## rhombohedral Al2O3 (No. 160)
DFT (r2SCAN) results
lattice constant a: 3.003 Å
lattice constant c: 17.34 Å
density: 3.751 g/cc
mean NN distance: 1.864 Å
min. Al–1NN distance: 1.734 Å
distance from aluminum to the furthest atom in its first coordination sphere: 1.985 Å
observed: Al2O3 (hexagonal, R-3c): density = 4 g/cm³

## hexagonal CuIr (No. 187), -2.25% strain applied along the [1-100] axis
DFT (PBEsol) results
lattice constant a: 2.617 Å
lattice constant c: 4.295 Å
density: 16.41 g/cc
mean NN distance: 2.617 Å
min. Cu–1NN distance: 2.617 Å
distance from copper to the furthest atom in its first coordination sphere: 2.682 Å

## tetragonal Co4BC (No. 97), spin-polarized, FM
DFT (PBEsol) results
lattice constant a: 4.840 Å
lattice constant c: 4.266 Å
density: 8.594 g/cc
mean NN distance: 2.087 Å

## tetragonal SnHfO4 (No. 115), under 3 GPa
DFT (r2SCAN) results
lattice constant a: 3.547 Å
lattice constant c: 5.280 Å
density: 9.028 g/cc
mean NN distance: 2.028 Å
Sn-site bond length averaged over the 4 nearest neighbours: 2.034 Å

## cubic VN (No. 225), under 9 GPa
DFT (PBEsol) results
lattice constant a: 4.043 Å
density: 6.530 g/cc
mean NN distance: 2.021 Å
closest interatomic contact involving vanadium: 2.021 Å
observed: VN (fcc, Fm-3m) at ambient pressure: a = 4.129 Å; VN (rock-salt (B1), Fm-3m) at ambient pressure: density = 6.13 g/cm³ (theoretical density from lattice constant)

## tetragonal ordered Si0.75Sn0.25 (No. 115), under biaxial strain of -1.6% in the (001) plane
DFT (PBE) results
lattice constant a: 3.998 Å
lattice constant c: 5.863 Å
density: 3.597 g/cc
mean NN distance: 2.438 Å
min. Sn–1NN distance: 2.568 Å
distance from tin to the furthest atom in its first coordination sphere: 2.568 Å

## SrMn4O6 (P-4m2)
PBE+U results
lattice constant a: 4.069 Å
lattice constant c: 8.106 Å

## L12 YPt3 (Pm-3m)
DFT (PBEsol) results
lattice constant a: 4.061 Å
density: 16.71 g/cc
mean NN distance: 2.872 Å
observed: a = 4.075 Å (ordered Cu3Au type)